{"compound": "perovskite-structured LaLuO3", "system": "(111)-oriented film under 0% biaxial strain, Pnma phase", "method": "DD-PBE0 on r²SCAN+rVV10 geometries", "remark": "not checked against measurements; 4f levels left out", "computed band gap [eV]": 6.98}
{"compound": "near-interfacial V_O defect with one N atom added, a-HfO2 on a-Al2O3", "system": "a-Al2O3 side of interface 1, d = 0.1 Å", "method": "r²SCAN", "remark": "one site in one model; the glass itself may hold the carrier; the defect moves or rebonds away from this site; includes a wider rearrangement of the stack; an unsure charge correction; its depth differs with its charge; the same calculation in HSE06 missed its lab check", "+4/+2 trap level above the valence band edge of amorphous HfO2 [eV]": 0.59}
{"compound": "hydroxylated hexagonal La2O3(0001), with 10.0 OH per nm²", "system": "C atom (in C4H13N2OZr; bonded to 3 H and N; one of 4 alike) of the adsorbed product of the step O-Zr(NMe2)3* + H2O → O-Zr(NMe2)2(OH)* + HNMe2 (earlier: Zr(NMe2)4 binds at O-H and loses NMe2 as HNMe2), coverage 0.83 per nm²", "method": "r²SCAN+rVV10", "remark": "one of several forms of this termination; the surface is metastable, as it has a lower form; the product may have lower forms", "d_min(C–H) [Å]": 1.09, "length of the longest carbon–hydrogen bond [Å]": 1.10, "interatomic distance between bonded C and N atoms [Å]": 1.45, "height z (z = 0 at the top heavy atom of the adsorbate-free surface) [Å]": 3.7}
{"compound": "baddeleyite-type HfO2", "system": "substitutional Ca impurity at the Hf site adjacent to a substitutional N impurity at the O site, charge +2, spin 1/2, on the O site with 3 Hf at a mean 2.08 Å, about C1 symmetry, nucleus: Hf with 7 O at 2.05 to 2.22 Å and 1 N at 2.60 Å, 2.6 Å from the atom with the most spin", "method": "r²SCAN on HSE06 geometries", "remark": "the isotropic part lacks core polarization", "isotropic component of the ¹⁷⁷Hf hyperfine tensor [MHz]": -2.22, "¹⁷⁷Hf anisotropic hyperfine parameter b (A∥ = a + 2b) [MHz]": 1.88}
{"compound": "non-crystalline Ga-Zn oxide of metal composition Ga:Zn = 2:1", "system": "Zn atom (bonded to 5 O at 1.92 to 2.33 Å), quenched sample no. 7, free of defects", "method": "HSE06 on r²SCAN geometries", "remark": "such values missed their lab check; a learned potential made the glass", "nuclear quadrupole coupling constant C_Q of ⁶⁷Zn [MHz]": 27.1}
{"compound": "amorphous In-Ga oxide (In:Ga = 1:5)", "system": "O atom (bonded to 1 In and 2 Ga at 1.81 to 2.11 Å), defect-free, quenched sample 3", "method": "r²SCAN", "remark": "such values missed their lab check; a learned potential made the glass", "C_Q(¹⁷O) [MHz]": 5.02, "electric field gradient asymmetry parameter": 0.59}
{"compound": "SiH2Cl adsorbed on Cl-precovered (9.0 nm⁻²) Si-terminated CoSi2(111)", "system": "simulation cell of 1.12 nm² in the surface plane", "method": "rev-vdW-DF2", "remark": "this method missed its lab check on clean surfaces; may include a further rebuilding of the surface", "formation energy taking SiH4(g), HCl(g) and H2(g) as reference states [eV]": -0.28, "E_ads − E_ads(clean surface), positive if weaker [eV]": 1.47}
{"compound": "non-crystalline In-Zn oxide of metal composition In:Zn = 5:1", "system": "Zn atom (neighbours O at 2.02, 2.03, 2.05, 2.08 and 2.12 Å; nearest metal Zn at 2.92 Å; 3.69 Å from the defect) at interstitial H (charge +1; as a hydroxyl; nearest metals In at 2.7 Å, Zn at 2.7 Å, In at 2.8 Å, In at 2.9 Å and In at 3.2 Å)", "method": "HSE06 on r²SCAN geometries", "remark": "such values missed their lab check; a learned potential made the glass; includes a lasting rearrangement of the glass", "nuclear quadrupole coupling constant C_Q of ⁶⁷Zn [MHz]": 19.7, "electric field gradient asymmetry parameter": 0.30}
{"compound": "Ru at the symmetric Σ5 (210)[001] tilt GB in W (bcc)", "system": "W-site substitution, solute areal density 1.11 nm⁻²", "method": "r²SCAN", "nearest-neighbour Ru–W spacing (minimum) [Å]": 2.51, "q_Bader(Ru solute) [e]": -0.89, "Δδn (normal expansion, relative to clean GB) [Å]": -0.02}
{"compound": "clean anatase TiO2(101)", "system": "O atom (bonded to H and O; donating an H bond to O) of intact adsorbed H2O2, surface coverage 0.86 nm⁻²", "method": "r²SCAN ΔSCF on r²SCAN+rVV10 geometries", "remark": "not checked against measurements", "initial-state contribution to the O 1s XPS shift relative to O bonded to H and O in the isolated H2O2 molecule [eV]": 0.40}
{"compound": "GaP", "system": "antisite P on the Ga sublattice, total magnetic moment 1 μB for q = +1 and 0 μB for q = 0", "method": "HSE", "remark": "one vibration describes it poorly; from an extrapolated curve; such values missed their lab check", "Huang-Rhys parameter for charge state +1, from the relaxed geometry of charge state 0": 57}
{"compound": "amorphous oxide with a metal composition of In:Ga:Zn = 3:2:1", "system": "O atom (bonded to 2 In, 1 Ga and 1 Zn; to 3 In and 1 Zn without the defect; 3.38 Å from the defect) at interstitial H (charge +1; as a hydroxyl; nearest metals Ga at 2.5 Å, In at 2.6 Å, Ga at 2.6 Å, In at 2.7 Å and In at 2.8 Å)", "method": "LAK on r²SCAN geometries", "remark": "such values missed their lab check; a learned potential made the glass", "C_Q(¹⁷O) [MHz]": 1.52}
{"compound": "orthorhombic MoO3", "system": "Ar interstitial", "method": "r²SCAN+rVV10 with HSE06 band edges", "remark": "a lower state may be missing; the carriers may be the host's own; the host's gap is unsure; the carriers probably lie mostly on the host's atoms", "trap level Et − Ev (0/2+) [eV]": 1.49, "trap depth Ec − Et (0/2+) [eV]": 1.76}
{"compound": "non-crystalline In-Ga oxide of metal composition In:Ga = 1:1", "system": "O atom (bonded to 2 In and 2 Ga; 2.69 Å from the defect) at an O vacancy holding one H (charge -1; as H on metal; the missing O was bonded to 1 In and 3 Ga; nearest metals In at 1.5 Å, Ga at 1.7 Å, Ga at 2.1 Å, Ga at 2.7 Å and Ga at 3.0 Å)", "method": "r²SCAN", "remark": "not checked against measurements; a learned potential made the glass; metals trap two of the electrons, and in HSE06 such forms are almost never as stable as charge +1; includes a lasting rearrangement of the glass; without the cell's charged background, about 0.2 eV higher per unit of positive charge; with the core hole its sign may differ", "initial-state O 1s core-level binding energy shift relative to the O average in the defect-free film [eV]": 0.04, "O 1s binding energy shift in the initial-state approximation, relative to the same atom without the defect [eV]": -0.05}
{"compound": "second transition state in the aqueous oxidation of the Si-Si bond of SiF3-SiH2BH3⁻ (a cluster model of boron-doped silicon) by peracetic acid", "system": "3 further explicit waters, etchant at 1 mol/L, multistep oxidation; at this point: Si-O forms, Si-Si breaks, O-O breaks and H transfer", "method": "ωB97M-V/SMD//B3LYP-D4", "Wiberg bond index of the Si–Si bond to the leaving group": 0.74, "IAO partial charge of the central Si [e]": 1.67, "IAO charge on the leaving Si [e]": 0.28}
{"compound": "gallium vacancy near the heterointerface of pseudomorphic Al0.5Ga0.5N grown on GaN(0001)", "system": "in Al0.5Ga0.5N, 1.6 Å from interface 1 (GaN (0001), Ga face, against Al0.5Ga0.5N), 4 N first neighbours", "method": "HISS", "remark": "one site in one model; a metastable level in HSE06; the defect moves or rebonds away from this site; the same calculation in HSE06 missed its lab check", "defect transition level (+3/+2) above EV of GaN [eV]": 1.28}
{"compound": "F_O defect in a-In-Zn-O (In/Zn = 1/5)", "system": "O site with original O–Zn bond lengths of 1.93, 1.99, 2.04 and 2.07 Å, EF at the CBM, referenced to ½F2 and ½O2", "method": "HISS", "remark": "a learned potential made the glass; not checked against measurements; one site in one model", "ΔEf (charge +1) [eV]": -1.85}
{"compound": "oxygen vacancy with 2 neighboring O replaced by 2 N near the interface between amorphous SiO2 and amorphous InGaZnO4 (model 2)", "system": "a-InGaZnO4 side of interface 1, d = 6.6 Å", "method": "HISS", "remark": "one site in one model; a metastable level in HSE06; involves a charge at which two N have bonded as N2 or its anion; the defect moves or rebonds away from this site; includes a wider rearrangement of the stack; an unsure charge correction; the same calculation in HSE06 missed its lab check", "+3/+2 trap level above the valence band edge of amorphous InGaZnO4 [eV]": 2.07}
{"compound": "diamond cubic Si", "space_group": "Fd-3m", "system": "N on Si's site next to interstitial O, net spin 0 μB at charge +1 and 1 μB at charge 0", "method": "HSE", "remark": "such energies were too low in their lab check", "vertical photoluminescence energy for electron capture at charge +1 [eV]": 0.28, "vertical excitation energy from the defect level to the CBM, initial charge state 0 [eV]": 1.13, "vertical optical transition energy for hole ionization at q = +1 [eV]": 0.86}
{"compound": "B1 PbS", "system": "H interstitial, under the most favourable growth conditions for the dopant, Δμ_H = -0.71 eV relative to the elemental phase", "method": "r²SCAN+rVV10 with HSE06 band edges", "remark": "not checked against measurements", "defect formation energy at the valence band maximum (q = +1) [eV]": 1.19, "defect formation energy at the valence band maximum (q = -1) [eV]": 2.54, "formation energy with the Fermi level at midgap [eV]": 1.60}
{"compound": "AlN", "system": "substitutional Zr impurity at the Al site adjacent to the H interstitial, charge -1, Cs symmetry, local vibrational mode: the 3rd highest of 3", "method": "HSE06 at r²SCAN's lattice", "harmonic wavenumber [cm^-1]": 1225}
{"compound": "W interstitial in a-Si2N2O", "system": "charge state +3, EF at midgap, averaged over the lowest-energy site of each cell", "method": "DD-PBE0 on r²SCAN geometries", "remark": "not checked against measurements; a learned potential made the glass; the guest binds to a flaw of the glass in some cells", "solution energy referenced to the isolated W atom [eV]": -0.70}
{"compound": "HBr-mediated Cd–Se bond scission in the CdSe model cluster Cd(OH)(H2O)2-SeH in water", "system": "extra explicit H2O: 3, etchant: 1 mol/L, preassociated, pathway: metal binds incoming ligand first", "method": "ωB97M-V/SMD//B3LYP-D4", "remark": "this method missed its lab check; includes the metal's uptake of water; the metal may hold too few waters", "G_rel of the reactant complex (RC) at 25 °C, with the infinitely separated reactants set to zero [kJ/mol]": -75.4, "Gibbs free energy of the first transition state (Cd-Br bond formation) relative to the separated reactants at 25 °C [kJ/mol]": -69.3, "ΔG(separated reactants → intermediate) at 25 °C, with the bond still intact and a new ligand other than water on the metal [kJ/mol]": -93.6, "ΔG‡(TS2) with respect to the separated reactants for Cd–Se bond scission at 25 °C [kJ/mol]": -45.1, "ΔG of the product complex vs. separated reactants (25 °C) [kJ/mol]": -52.7}
{"compound": "MoSi2", "space_group": "I4/mmm", "system": "Y impurity, element-rich limits at μi = μi(pure element) or where a vacancy formation energy reaches zero, other compounds neglected", "method": "PBEsol on r²SCAN geometries", "remark": "the same calculation in r2SCAN missed its lab check; may not be converged with the cell's size; this route is in doubt", "Mo-rich equilibrium activation enthalpy of diffusion via V_Mo, with its most stable site as the zero of energy [eV]": 10.44, "activation energy for Mo-vacancy-mediated diffusion at equilibrium under Si-rich conditions, referenced to the most stable site [eV]": 7.56}